Computed values

Co₃GeAl₂ [P4/mmm]
functional: DFT-LDA
E_form: -0.44 eV/atom

SnInY₆C₂ [Fm3̄m]
functional: GAM
E_form: -0.26 eV/atom

Sr4ZnCdP2As2 [Pm]
functional: SevenNet-l3i5 (machine-learned potential)
E_form: -0.91 eV/atom

BiInHgSe [R3m]
functional: DFT-LDA
E_form: -0.09 eV/atom

Zn₄Mg₂Se₄STe [P1]
functional: r2SCAN+D3(BJ)-ATM
remark: doubtful: it includes the strain energy of another functional's geometry
E_form: -1.01 eV/atom

Ni₂P (dinickel phosphide) [Fm3̄m]
functional: r2SCAN meta-GGA
E_form: -0.52 eV/atom
measured: Ni2P (P-62m): formation enthalpy = -44 kcal/mol (298 K)

SnMgCu₂SSe₃ [Cm]
functional: r2SCAN+rVV10
E_form: -0.65 eV/atom

Ni₃W [P6₃/mmc]
functional: AM05
E_form: -0.06 eV/atom